DFT results

crystal; theory; remark; result
free-standing h-BN monolayer with an Si adatom; HSE06 hybrid DFT; not checked against measurements; formation energy when neutral (from diamond-structure Si) 4.08 eV
Au_ad on free-standing ML 2H-MoTe2; r2SCAN+rVV10; not checked against measurements; E_form (neutral, fcc Au reference) 2.43 eV
Mo-site Zr in free-standing 2H-MoS2 single layer; rev-vdW-DF2; "a lower bound, as the guest's own compounds aren't counted; not checked against measurements"; "formation energy of the neutral defect (Mo-rich, Zr from hcp Zr) -0.19 eV; formation energy of the neutral defect (S-rich, Zr from hcp Zr) -2.87 eV"
WS2 (2H, freestanding monolayer, 2% biaxial tension) with Nb in place of one W atom; rev-vdW-DF2; not checked against measurements; ΔH_f of the neutral defect from bcc Nb and bcc W -0.77 eV
Se-site As in free-standing 2H-MoSe2 single layer; r2SCAN+rVV10; "a lower bound, as the guest's own compounds aren't counted; not checked against measurements"; "neutral defect formation energy under Mo-rich conditions, with μ_As referenced to solid As 0.74 eV; neutral defect formation energy under Se-rich conditions, with μ_As referenced to solid As 1.76 eV"
2H-WSe2 (monolayer, free-standing), defect: CO_Se; HSE06 hybrid DFT; not checked against measurements; formation energy when neutral (from graphite, O2 gas and solid Se) 1.23 eV
Ta on Zr's site beside an adatom of H in free-standing monolayer 1T-ZrS2; rev-vdW-DF2; "a lower bound, as the guest's own compounds aren't counted; not checked against measurements"; "neutral defect formation energy under Zr-rich conditions (Ta referenced to bcc Ta, H to H2 gas) 2.68 eV; neutral defect formation energy under S-rich conditions (Ta referenced to bcc Ta, H to H2 gas) -2.02 eV"
In_ad on free-standing ML InSe; r2SCAN+rVV10; "depends on the cell's size; not checked against measurements"; "charge-neutral formation energy relative to the elemental solid of In 1.32 eV; neutral defect formation energy (In-rich) 1.32 eV; neutral defect formation energy (Se-rich) 2.52 eV"
an adatom of O on free-standing monolayer SnSe (puckered); r2SCAN+rVV10; "the same atoms are lower as another defect; depends on the cell's size; not checked against measurements"; zero-charge defect formation energy, O2 gas reservoir -0.88 eV